DFT results

1. LiBaBi (P-62m), under uniaxial strain of +2% in the [0001] direction: PBE+D3(BJ) strain energy per atom 1.828 meV per atom, uniaxial stress (tension positive) 0.932 GPa
2. Al3AsSb2 (P3m1), under biaxial strain of +3% in the (11-20) plane: PBE0 (remark: doubtful: it includes the strain energy of another functional's geometry) strain energy per atom 29.36 meV per atom
3. GeIn3SbSe7 (P3m1), -0.75% biaxial strain in the (0001) plane: rVV10 strain energy per atom 0.956 meV per atom, half-trace of the in-plane stress tensor (compression negative) -0.742 GPa
4. ordered Ge1.5Si1.5N4 (Cc), under biaxial strain of +2% in the (010) plane: PET-OMAD-S+D3(BJ) (machine-learned potential) strain energy per atom 10.63 meV per atom, half-trace of the in-plane stress tensor (compression negative) 7.373 GPa
5. orthorhombic perovskite barium metatitanate, under biaxial strain of -2.4% in the (001) plane: DFT (PBEsol) strain energy per atom 17.77 meV per atom, half-trace of the in-plane stress tensor (compression negative) -9.369 GPa
6. In2Ga3AlN6 (Cm), under biaxial strain of -1.5% in the (100) plane: MACE-MPA-0 (machine-learned potential) strain energy per atom 6.341 meV per atom, half-trace of the in-plane stress tensor (compression negative) -5.428 GPa
7. MoSe2, sheet, -1% biaxial strain in its plane: CHGNet 0.3.0 (machine-learned potential) strain energy per atom 3.034 meV per atom, average in-plane stress (tensile positive) -1.609 N/m
8. ordered Ge2.5Si0.5N4 (R-3m), under biaxial strain of -1.5% in the (0001) plane: DFT (PBE) (remark: doubtful) strain energy per atom 9.168 meV per atom
9. FeTeS (P2_1/c), [010] axis strained by +2%, remaining dimensions unchanged: PET-OMAD-S (machine-learned potential) strain energy per atom 4.341 meV per atom, uniaxial stress (tension positive) 4.011 GPa
10. cubic strontium titanium trioxide (Pm-3m), +1.5% (001) biaxial strain, out-of-plane dimension fixed: DFT (PBE) strain energy per atom 6.274 meV per atom, half-trace of the in-plane stress tensor (compression negative) 5.620 GPa
11. KNbO3 (Pm-3m), +1% biaxial strain in the (001) plane: DFT (PBEsol) strain energy per atom 3.344 meV per atom, half-trace of the in-plane stress tensor (compression negative) 4.441 GPa
12. Al2CS (R3m), -1% uniaxial strain along [1-100]: PET-OMAD-S (machine-learned potential) strain energy per atom 0.870 meV per atom, uniaxial stress (tension positive) -1.798 GPa